Relaxed structures from a DFT study of Rh(C2H4)2(acac) adsorbed on Rh(111) precovered with 5.1 C2H5 per nm²

They can include metastable forms and reference structures, such as a clean host or a free molecule. Learned potentials proposed many of the starting structures, and made any amorphous part.

A slab (C25H55O2Rh101), relaxed in rev-vdW-DF2 with the first 50 atoms held:
183
Lattice="13.4753 0 0 -6.7377 11.67 0 0 0 27.5" pbc="T T F"
Rh 0 1.556 6
Rh 2.695 1.556 6
Rh 5.39 1.556 6
Rh 8.085 1.556 6
Rh 10.78 1.556 6
Rh -1.347 3.89 6
Rh 1.348 3.89 6
Rh 4.043 3.89 6
Rh 6.738 3.89 6
Rh 9.433 3.89 6
Rh -2.695 6.224 6
Rh 0 6.224 6
Rh 2.695 6.224 6
Rh 5.39 6.224 6
Rh 8.085 6.224 6
Rh -4.043 8.558 6
Rh -1.347 8.558 6
Rh 1.348 8.558 6
Rh 4.043 8.558 6
Rh 6.738 8.558 6
Rh -5.39 10.892 6
Rh -2.695 10.892 6
Rh 0 10.892 6
Rh 2.695 10.892 6
Rh 5.39 10.892 6
Rh 1.348 0.778 8.2
Rh 4.043 0.778 8.2
Rh 6.738 0.778 8.2
Rh 9.433 0.778 8.2
Rh 12.128 0.778 8.2
Rh 0 3.112 8.2
Rh 2.695 3.112 8.2
Rh 5.39 3.112 8.2
Rh 8.085 3.112 8.2
Rh 10.78 3.112 8.2
Rh -1.347 5.446 8.2
Rh 1.348 5.446 8.2
Rh 4.043 5.446 8.2
Rh 6.738 5.446 8.2
Rh 9.433 5.446 8.2
Rh -2.695 7.78 8.2
Rh 0 7.78 8.2
Rh 2.695 7.78 8.2
Rh 5.39 7.78 8.2
Rh 8.085 7.78 8.2
Rh -4.043 10.114 8.2
Rh -1.347 10.114 8.2
Rh 1.348 10.114 8.2
Rh 4.043 10.114 8.2
Rh 6.738 10.114 8.2
Rh -1.349 11.666 10.344
Rh 2.681 0.009 10.398
Rh 8.092 0.004 10.369
Rh -1.347 2.337 10.374
Rh 1.345 2.333 10.358
Rh 4.044 2.346 10.365
Rh 6.752 2.329 10.358
Rh 9.429 2.328 10.367
Rh -2.69 4.665 10.369
Rh -0.009 4.664 10.366
Rh 2.695 4.672 10.381
Rh 5.382 4.662 10.365
Rh 8.085 4.675 10.363
Rh -4.047 7.01 10.392
Rh -1.351 7.011 10.371
Rh 1.351 6.99 10.37
Rh 4.038 6.991 10.375
Rh 6.736 6.993 10.368
Rh -5.393 9.345 10.362
Rh -2.689 9.327 10.365
Rh -0.002 9.328 10.371
Rh 2.693 9.336 10.352
Rh 5.389 9.335 10.37
Rh 4.061 11.665 10.366
Rh 6.738 11.665 10.39
Rh 0.001 1.539 12.531
Rh 5.414 1.536 12.501
Rh 10.78 1.542 12.507
Rh 1.305 3.915 12.498
Rh 6.726 3.873 12.503
Rh 9.424 3.881 12.505
Rh -2.697 6.215 12.515
Rh -0.015 6.218 12.516
Rh 5.374 6.192 12.531
Rh 6.711 8.53 12.502
Rh 1.348 8.553 12.512
Rh 4.039 8.558 12.518
Rh -2.657 10.902 12.496
Rh 0.01 10.891 12.516
Rh 2.701 10.889 12.512
Rh 2.709 1.547 12.562
Rh 4.016 3.856 12.636
Rh -4.046 8.543 12.553
Rh -5.365 10.848 12.648
Rh 8.079 1.547 12.681
Rh -1.358 3.865 12.696
Rh 2.69 6.248 12.694
Rh 8.069 6.202 12.652
Rh -1.331 8.559 12.677
Rh 5.387 10.877 12.685
H 2.789 2.036 14.434
C 3.347 3.042 14.465
H -4.212 9.018 14.465
C -4.883 9.944 14.5
C 8.025 6.056 14.733
C 7.957 1.716 14.768
C -1.595 3.684 14.772
H 2.573 3.74 14.827
C 2.66 6.387 14.785
C -1.209 8.701 14.765
C 5.387 10.817 14.784
H 10.953 3.105 14.931
H 5.846 5.861 14.878
H 7.639 9.555 14.891
H 7.382 2.64 14.956
H 8.31 5.017 14.979
H 1.817 8.396 15.005
H -0.269 9.233 14.985
H 5.513 9.75 15.039
H 8.992 1.901 15.095
H -0.167 2.057 15.109
H -1.781 4.713 15.117
H 1.752 5.836 15.088
H 3.543 5.819 15.119
H 8.826 6.722 15.093
H 3.597 8.332 15.105
H -2.039 9.359 15.066
H 3.233 10.904 15.105
H -3.266 11.285 15.141
H 6.296 11.358 15.09
H 6.32 0.317 15.167
H 5.2 2.132 15.168
H -0.447 6.699 15.191
H 10.798 0.803 15.258
C 6.689 6.417 15.347
H -2.219 6.842 15.288
H 6.463 7.494 15.27
H 0.478 3.682 15.444
C 2.669 7.787 15.364
H 1.196 11.282 15.354
C 7.35 0.532 15.501
C 4.459 2.877 15.493
C -0.426 3.057 15.509
C -1.272 7.371 15.49
C -4.241 10.908 15.495
C 4.159 11.393 15.454
H 1.848 0.113 15.665
H 4.991 3.826 15.667
H 6.682 6.142 16.424
H 4.049 2.539 16.465
H 2.604 7.764 16.471
H -4.079 10.412 16.471
H 7.307 0.73 16.591
H -0.664 2.926 16.584
H -1.202 7.516 16.587
H 4.204 11.259 16.554
H 8.807 3.412 17.342
H 10.079 5.162 17.346
H 6.965 3.355 17.356
H -3.892 6.937 17.415
H 6.725 9.92 17.436
H 3.216 5.101 17.567
C 7.884 3.568 17.909
C 9.652 5.978 17.936
H 4.172 8.157 18.45
C 6.358 9.65 18.441
C 3.379 5.623 18.523
C 5.045 7.509 18.52
O 5.687 5.202 18.644
C 4.799 6.127 18.574
H 2.642 6.429 18.613
O 7.439 7.571 18.643
C 6.297 8.147 18.551
H 5.379 10.12 18.59
Rh 7.705 5.543 18.65
H 7.078 10.046 19.17
C 7.885 3.537 19.311
H 3.222 4.887 19.325
C 9.667 5.941 19.338
H 6.967 3.302 19.855
H 8.81 3.356 19.863
H 10.109 5.095 19.868
H -3.863 6.87 19.911

A slab (C25H55O2Rh101), relaxed in rev-vdW-DF2 with the first 50 atoms held:
183
Lattice="13.4753 0 0 -6.7377 11.67 0 0 0 27.5" pbc="T T F"
Rh 0 1.556 6
Rh 2.695 1.556 6
Rh 5.39 1.556 6
Rh 8.085 1.556 6
Rh 10.78 1.556 6
Rh -1.347 3.89 6
Rh 1.348 3.89 6
Rh 4.043 3.89 6
Rh 6.738 3.89 6
Rh 9.433 3.89 6
Rh -2.695 6.224 6
Rh 0 6.224 6
Rh 2.695 6.224 6
Rh 5.39 6.224 6
Rh 8.085 6.224 6
Rh -4.043 8.558 6
Rh -1.347 8.558 6
Rh 1.348 8.558 6
Rh 4.043 8.558 6
Rh 6.738 8.558 6
Rh -5.39 10.892 6
Rh -2.695 10.892 6
Rh 0 10.892 6
Rh 2.695 10.892 6
Rh 5.39 10.892 6
Rh 1.348 0.778 8.2
Rh 4.043 0.778 8.2
Rh 6.738 0.778 8.2
Rh 9.433 0.778 8.2
Rh 12.128 0.778 8.2
Rh 0 3.112 8.2
Rh 2.695 3.112 8.2
Rh 5.39 3.112 8.2
Rh 8.085 3.112 8.2
Rh 10.78 3.112 8.2
Rh -1.347 5.446 8.2
Rh 1.348 5.446 8.2
Rh 4.043 5.446 8.2
Rh 6.738 5.446 8.2
Rh 9.433 5.446 8.2
Rh -2.695 7.78 8.2
Rh 0 7.78 8.2
Rh 2.695 7.78 8.2
Rh 5.39 7.78 8.2
Rh 8.085 7.78 8.2
Rh -4.043 10.114 8.2
Rh -1.347 10.114 8.2
Rh 1.348 10.114 8.2
Rh 4.043 10.114 8.2
Rh 6.738 10.114 8.2
Rh -1.348 11.665 10.345
Rh 2.682 0.008 10.398
Rh 8.094 0.005 10.368
Rh -1.347 2.337 10.373
Rh 1.345 2.332 10.357
Rh 4.044 2.345 10.361
Rh 6.752 2.331 10.358
Rh 9.43 2.33 10.365
Rh -2.691 4.665 10.37
Rh -0.01 4.664 10.366
Rh 2.694 4.672 10.378
Rh 5.383 4.662 10.364
Rh 8.085 4.677 10.366
Rh -1.353 7.01 10.372
Rh 1.35 6.989 10.37
Rh 4.036 6.992 10.37
Rh 6.737 6.992 10.37
Rh 9.424 7.008 10.398
Rh -5.392 9.344 10.363
Rh -2.689 9.326 10.366
Rh -0.004 9.329 10.373
Rh 2.692 9.335 10.351
Rh 5.389 9.335 10.372
Rh 4.061 11.665 10.366
Rh 6.738 11.665 10.388
Rh 0.002 1.537 12.529
Rh 5.415 1.538 12.497
Rh 10.781 1.543 12.507
Rh 1.305 3.914 12.496
Rh 6.726 3.879 12.508
Rh 9.421 3.884 12.508
Rh -2.698 6.213 12.518
Rh -0.014 6.216 12.516
Rh 5.371 6.188 12.522
Rh 1.348 8.55 12.51
Rh 6.713 8.527 12.502
Rh 4.039 8.552 12.517
Rh -2.657 10.901 12.495
Rh 0.011 10.888 12.519
Rh 2.707 10.885 12.511
Rh 2.71 1.548 12.56
Rh 4.018 3.854 12.628
Rh -4.048 8.543 12.555
Rh -5.364 10.853 12.646
Rh 8.081 1.554 12.662
Rh -1.361 3.863 12.692
Rh 2.693 6.245 12.693
Rh 8.064 6.203 12.689
Rh -1.331 8.553 12.684
Rh 5.388 10.877 12.683
H 2.792 2.015 14.433
C 3.352 3.019 14.452
H -4.221 9.053 14.476
C -4.86 10 14.512
C 7.945 1.606 14.755
C -1.596 3.628 14.764
H 2.585 3.717 14.821
C 8.036 6.131 14.785
C 2.695 6.347 14.787
C -1.2 8.651 14.775
C 5.362 10.787 14.781
H 11.027 2.942 14.918
H 7.657 9.652 14.924
H 7.362 2.506 15.013
H -0.235 9.136 14.997
H 5.58 9.733 15.02
H 3.191 10.745 14.981
H 1.141 11.11 15.035
H 6.277 0.22 15.055
H 8.977 1.763 15.103
H -0.024 2.147 15.117
H -1.902 4.624 15.118
H 8.203 5.074 15.053
H 3.548 5.722 15.095
H 1.763 5.842 15.094
H 5.874 6.092 15.109
H 8.919 6.709 15.107
H 6.578 7.722 15.129
H 3.715 8.254 15.076
H 1.937 8.371 15.128
H -1.998 9.344 15.085
H -3.198 11.309 15.105
H 6.215 11.402 15.112
H 5.185 2.072 15.172
H -0.511 6.622 15.193
C 7.337 0.352 15.34
H -2.277 6.821 15.276
H 10.669 0.649 15.364
H 0.482 3.833 15.389
C 6.765 6.674 15.415
C 2.795 7.729 15.398
C 4.074 11.23 15.438
C 4.476 2.859 15.468
C -0.362 3.132 15.493
C -1.316 7.318 15.489
C -4.176 10.96 15.48
H 5.045 3.796 15.574
H 1.936 0.181 15.652
H 7.362 0.361 16.46
H 4.073 2.595 16.465
H 6.815 6.644 16.521
H 2.826 7.669 16.505
H -4.007 10.475 16.46
H 4.054 10.957 16.512
H -0.564 3.017 16.576
H -1.249 7.449 16.589
H 6.597 4.234 17.233
H 4.995 0.472 17.486
H 0.244 9.21 17.607
H 2.003 9.755 17.686
H -1.613 10.322 17.746
H 11.768 0.913 17.834
H 8.065 4.986 17.929
C 7.264 4.259 18.107
H 9.809 3.541 18.221
C 1.035 9.686 18.191
C -1.468 11.325 18.158
C 9.183 2.664 18.379
C 7.794 2.873 18.361
C 9.849 1.452 18.622
O 6.887 1.985 18.555
C 11.354 1.444 18.705
H 11.774 2.456 18.735
O 9.297 0.304 18.785
Rh 0.538 11.658 18.774
H 6.657 4.583 18.966
C -1.43 11.533 19.544
H 11.665 0.888 19.601
C 0.966 9.748 19.591
H 5.075 0.849 19.954
H 0.116 9.316 20.123
H 1.88 9.852 20.182
H -1.551 10.7 20.239

A slab (C25H55O2Rh101), relaxed in rev-vdW-DF2 with the first 50 atoms held:
183
Lattice="13.4753 0 0 -6.7377 11.67 0 0 0 27.5" pbc="T T F"
Rh 0 1.556 6
Rh 2.695 1.556 6
Rh 5.39 1.556 6
Rh 8.085 1.556 6
Rh 10.78 1.556 6
Rh -1.347 3.89 6
Rh 1.348 3.89 6
Rh 4.043 3.89 6
Rh 6.738 3.89 6
Rh 9.433 3.89 6
Rh -2.695 6.224 6
Rh 0 6.224 6
Rh 2.695 6.224 6
Rh 5.39 6.224 6
Rh 8.085 6.224 6
Rh -4.043 8.558 6
Rh -1.347 8.558 6
Rh 1.348 8.558 6
Rh 4.043 8.558 6
Rh 6.738 8.558 6
Rh -5.39 10.892 6
Rh -2.695 10.892 6
Rh 0 10.892 6
Rh 2.695 10.892 6
Rh 5.39 10.892 6
Rh 1.348 0.778 8.2
Rh 4.043 0.778 8.2
Rh 6.738 0.778 8.2
Rh 9.433 0.778 8.2
Rh 12.128 0.778 8.2
Rh 0 3.112 8.2
Rh 2.695 3.112 8.2
Rh 5.39 3.112 8.2
Rh 8.085 3.112 8.2
Rh 10.78 3.112 8.2
Rh -1.347 5.446 8.2
Rh 1.348 5.446 8.2
Rh 4.043 5.446 8.2
Rh 6.738 5.446 8.2
Rh 9.433 5.446 8.2
Rh -2.695 7.78 8.2
Rh 0 7.78 8.2
Rh 2.695 7.78 8.2
Rh 5.39 7.78 8.2
Rh 8.085 7.78 8.2
Rh -4.043 10.114 8.2
Rh -1.347 10.114 8.2
Rh 1.348 10.114 8.2
Rh 4.043 10.114 8.2
Rh 6.738 10.114 8.2
Rh 1.346 6.996 10.346
Rh 5.39 0.005 10.38
Rh 10.781 0.009 10.365
Rh 1.343 2.343 10.37
Rh 4.046 2.322 10.37
Rh 6.733 2.323 10.374
Rh 9.433 2.324 10.37
Rh 12.121 2.341 10.399
Rh -2.697 4.675 10.36
Rh 0.004 4.659 10.366
Rh 2.694 4.66 10.369
Rh 5.389 4.667 10.352
Rh 8.085 4.666 10.372
Rh -1.361 7.011 10.396
Rh 4.051 7.007 10.369
Rh 6.756 6.996 10.366
Rh 9.433 6.997 10.388
Rh -5.389 9.338 10.373
Rh -2.697 9.335 10.356
Rh 0.003 9.347 10.362
Rh 2.711 9.331 10.358
Rh 5.387 9.33 10.367
Rh -6.733 11.668 10.369
Rh -4.052 11.666 10.366
Rh 1.341 11.663 10.363
Rh -0.005 1.543 12.517
Rh 2.682 1.546 12.516
Rh 8.069 1.522 12.527
Rh 4.047 3.885 12.51
Rh 6.734 3.889 12.521
Rh 9.406 3.858 12.504
Rh 0.045 6.237 12.498
Rh 2.71 6.222 12.518
Rh 5.399 6.219 12.513
Rh -4.038 8.537 12.529
Rh 1.376 8.538 12.501
Rh 6.739 8.539 12.508
Rh -2.735 10.917 12.495
Rh 2.686 10.875 12.502
Rh 5.382 10.883 12.505
Rh -1.352 3.873 12.565
Rh -2.666 6.176 12.634
Rh -1.333 8.554 12.558
Rh -0.023 10.855 12.629
Rh 10.759 1.532 12.685
Rh 5.389 1.58 12.7
Rh 1.371 3.889 12.661
Rh 8.088 6.206 12.686
Rh 4.041 8.549 12.684
Rh -5.399 10.861 12.689
H -1.487 4.27 14.432
H -1.289 9.027 14.421
C -2.081 5.26 14.457
C -0.687 10.01 14.45
C 1.545 3.921 14.749
C 10.69 1.363 14.774
C 5.385 1.694 14.794
C 8.151 6.137 14.784
C 3.947 8.708 14.774
C -5.624 10.607 14.759
H -1.429 10.727 14.835
H 8.509 1.169 14.86
H 10.447 4.952 14.927
H -0.365 6.572 14.889
H 6.963 9.968 14.906
H 10.988 0.324 14.999
H 2.245 1.869 15.014
H 2.508 4.406 14.979
H 8.335 5.076 15.027
H 3.348 9.612 14.98
H 6.236 1.071 15.11
H 4.451 1.19 15.1
H 6.409 3.599 15.092
H 4.633 3.726 15.114
H 0.745 4.585 15.111
H 9.044 6.716 15.068
H 4.983 8.918 15.086
H 1.123 8.995 15.124
H -4.106 9.058 15.073
H -5.875 11.614 15.123
H 11.478 2.035 15.154
H 0.478 2.07 15.151
H 6.009 6.111 15.171
H 2.351 7.269 15.215
H 9.118 2.775 15.339
H 3.985 6.595 15.334
H 6.755 7.721 15.309
C 9.338 1.696 15.381
C 1.45 2.548 15.379
C 5.482 3.079 15.402
C -1.293 6.195 15.366
H -3.554 10.713 15.435
C 6.917 6.648 15.494
C 3.389 7.502 15.509
C 0.433 9.786 15.457
C -4.421 10.037 15.488
H -1.9 7.075 15.637
H 1.024 10.703 15.609
H -0.989 5.69 16.302
H 9.277 1.378 16.442
H 0.022 9.482 16.438
H 1.536 2.602 16.482
H 5.493 3.027 16.51
H 7.005 6.509 16.591
H 3.386 7.689 16.602
H -4.653 9.873 16.56
H -0.112 0.861 17.277
H 9.51 5.806 17.452
H 2.487 4.221 17.606
H 11.657 0.626 17.768
H 10.408 2.543 17.921
H 8.847 4.221 17.954
H -0.453 7.526 18.005
H 1.391 7.536 18.037
C 12.614 1.079 18.052
H 2.852 5.944 18.139
C 11.249 3.187 18.168
C 9.538 5.027 18.23
C -0.967 2.57 18.252
C -2.519 4.542 18.391
C 2.397 4.982 18.386
O 0.148 3.16 18.493
C 0.462 7.246 18.533
O -1.678 5.453 18.723
Rh 0.34 5.159 18.879
H 12.972 0.616 18.984
H 9.2 5.495 19.167
C 2.203 4.61 19.724
C 0.424 7.003 19.914
H 2.117 3.554 19.992
H 2.503 5.273 20.538
H -0.515 7.106 20.465
H 1.328 7.102 20.52

A slab (C25H55O2Rh101), relaxed in rev-vdW-DF2 with the first 50 atoms held:
183
Lattice="13.4753 0 0 -6.7377 11.67 0 0 0 27.5" pbc="T T F"
Rh 0 1.556 6
Rh 2.695 1.556 6
Rh 5.39 1.556 6
Rh 8.085 1.556 6
Rh 10.78 1.556 6
Rh -1.347 3.89 6
Rh 1.348 3.89 6
Rh 4.043 3.89 6
Rh 6.738 3.89 6
Rh 9.433 3.89 6
Rh -2.695 6.224 6
Rh 0 6.224 6
Rh 2.695 6.224 6
Rh 5.39 6.224 6
Rh 8.085 6.224 6
Rh -4.043 8.558 6
Rh -1.347 8.558 6
Rh 1.348 8.558 6
Rh 4.043 8.558 6
Rh 6.738 8.558 6
Rh -5.39 10.892 6
Rh -2.695 10.892 6
Rh 0 10.892 6
Rh 2.695 10.892 6
Rh 5.39 10.892 6
Rh 1.348 0.778 8.2
Rh 4.043 0.778 8.2
Rh 6.738 0.778 8.2
Rh 9.433 0.778 8.2
Rh 12.128 0.778 8.2
Rh 0 3.112 8.2
Rh 2.695 3.112 8.2
Rh 5.39 3.112 8.2
Rh 8.085 3.112 8.2
Rh 10.78 3.112 8.2
Rh -1.347 5.446 8.2
Rh 1.348 5.446 8.2
Rh 4.043 5.446 8.2
Rh 6.738 5.446 8.2
Rh 9.433 5.446 8.2
Rh -2.695 7.78 8.2
Rh 0 7.78 8.2
Rh 2.695 7.78 8.2
Rh 5.39 7.78 8.2
Rh 8.085 7.78 8.2
Rh -4.043 10.114 8.2
Rh -1.347 10.114 8.2
Rh 1.348 10.114 8.2
Rh 4.043 10.114 8.2
Rh 6.738 10.114 8.2
Rh 1.346 6.996 10.346
Rh 5.39 0.005 10.38
Rh 10.781 0.01 10.365
Rh 1.343 2.343 10.37
Rh 4.046 2.322 10.371
Rh 6.733 2.324 10.374
Rh 9.433 2.324 10.37
Rh 12.121 2.341 10.399
Rh -2.697 4.675 10.361
Rh 0.005 4.659 10.367
Rh 2.693 4.66 10.369
Rh 5.388 4.667 10.352
Rh 8.085 4.666 10.373
Rh -1.361 7.01 10.396
Rh 4.051 7.007 10.369
Rh 6.756 6.997 10.366
Rh 9.432 6.997 10.388
Rh -5.389 9.338 10.373
Rh -2.697 9.335 10.356
Rh 0.003 9.347 10.362
Rh 2.711 9.331 10.358
Rh 5.387 9.33 10.366
Rh -6.733 11.668 10.369
Rh -4.052 11.666 10.366
Rh 1.341 11.663 10.363
Rh -0.005 1.544 12.517
Rh 2.682 1.546 12.516
Rh 8.069 1.522 12.526
Rh 4.046 3.886 12.51
Rh 6.735 3.889 12.521
Rh 9.406 3.859 12.504
Rh 0.045 6.237 12.499
Rh 2.709 6.223 12.518
Rh 5.399 6.22 12.513
Rh -4.037 8.538 12.528
Rh 1.376 8.538 12.501
Rh 6.739 8.541 12.508
Rh -2.735 10.917 12.495
Rh 2.685 10.875 12.502
Rh 5.382 10.884 12.505
Rh -1.353 3.874 12.565
Rh -2.667 6.177 12.634
Rh -1.333 8.554 12.558
Rh -0.024 10.856 12.628
Rh 10.758 1.533 12.683
Rh 5.388 1.581 12.7
Rh 1.372 3.889 12.663
Rh 8.088 6.208 12.684
Rh 4.041 8.55 12.683
Rh -5.399 10.862 12.69
H -1.494 4.269 14.433
H -1.278 9.03 14.425
C -2.08 5.264 14.458
C -0.691 10.02 14.451
C 10.683 1.367 14.771
C 5.392 1.697 14.794
C 1.553 3.916 14.751
C 8.149 6.148 14.783
C 3.945 8.721 14.771
C -5.633 10.612 14.759
H -1.443 10.732 14.829
H 8.499 1.206 14.86
H 10.446 4.963 14.93
H -0.36 6.574 14.882
H 6.982 9.935 14.902
H 10.964 0.323 14.998
H 2.231 1.856 15.023
H 2.523 4.389 14.977
H 8.351 5.092 15.03
H 3.344 9.624 14.973
H 6.233 1.06 15.107
H 4.452 1.21 15.103
H 6.446 3.589 15.076
H 4.672 3.739 15.124
H 0.762 4.589 15.113
H 9.033 6.744 15.066
H 4.98 8.935 15.085
H 1.122 9.025 15.143
H -4.065 9.124 15.105
H -5.931 11.609 15.117
H 11.481 2.027 15.151
H 0.467 2.076 15.156
H 6.006 6.094 15.162
H 2.348 7.285 15.22
H 9.133 2.804 15.333
H 3.982 6.607 15.331
H 6.73 7.713 15.306
C 9.337 1.722 15.379
C 1.442 2.545 15.384
C 5.516 3.081 15.4
C -1.285 6.195 15.365
H -3.569 10.802 15.437
C 6.906 6.642 15.489
C 3.388 7.516 15.51
C 0.43 9.818 15.462
C -4.413 10.098 15.501
H -1.888 7.074 15.644
H 1.017 10.74 15.6
H -0.973 5.686 16.296
H 9.272 1.408 16.441
H 0.019 9.529 16.448
H 1.527 2.602 16.487
H 5.543 3.029 16.508
H 6.991 6.502 16.587
H 3.392 7.703 16.603
H -4.642 9.949 16.576
H -0.217 0.926 17.274
H 9.504 5.97 17.477
H 2.451 4.227 17.61
H 11.543 0.73 17.752
H 10.335 2.679 17.9
C 12.507 1.163 18.042
H 8.81 4.39 17.952
H -0.425 7.588 17.989
H 1.419 7.561 18.015
H 2.853 5.942 18.141
C -1.041 2.656 18.241
C 11.19 3.302 18.154
C 9.518 5.176 18.24
C -2.549 4.66 18.39
C 2.377 4.99 18.389
O 0.086 3.219 18.491
C 0.487 7.293 18.517
O -1.689 5.55 18.731
Rh 0.322 5.213 18.877
H 12.846 0.694 18.979
H 9.191 5.634 19.186
C 2.171 4.626 19.727
C 0.449 7.062 19.9
H 2.062 3.572 19.998
H 2.483 5.284 20.54
H 1.357 7.147 20.5
H -0.485 7.188 20.453
